Calculated properties

[r2SCAN+rVV10] free-standing wurtzite (P6_3mc) GaN(10-10) slab with 5 cation layers, nothing adsorbed on either face (remark: not checked against measurements): avg. bond length of surface N (CN = 3) = 1.86 Å, mean QTAIM charge of surface N with 3 nearest-neighbour cations = -1.54 e, avg. bond length of surface N (CN = 4) = 1.94 Å, mean QTAIM charge of surface N with 4 nearest-neighbour cations = -1.59 e
[r2SCAN+rVV10] free-standing wurtzite (P6_3mc) AlN(10-10) slab with 8 cation layers, nothing adsorbed on either face (remark: not checked against measurements): avg. bond length of surface N (CN = 3) = 1.80 Å, mean QTAIM charge of surface N with 3 nearest-neighbour cations = -2.33 e, avg. bond length of surface N (CN = 4) = 1.88 Å, mean QTAIM charge of surface N with 4 nearest-neighbour cations = -2.43 e
[r2SCAN+rVV10] substrate-free ultrathin film of anatase-type TiO2 (parent space group I41/amd, (101) orientation, 4 cation layers), both faces substituted, each with 2 × (NH instead of O) per 39 Å², 2×1 cell (remark: not checked against measurements): avg. bond length of surface N (CN = 3) = 1.89 Å, mean QTAIM charge of surface N with 3 nearest-neighbour cations = -1.34 e, mean surface M–(μ_2-NH2) distance = 2.13 Å, average Bader charge of surface NH2 bonded to 2 cations = -0.53 e, avg. bond length of surface O (CN = 2) = 1.84 Å, mean QTAIM charge of surface O with 2 nearest-neighbour cations = -1.07 e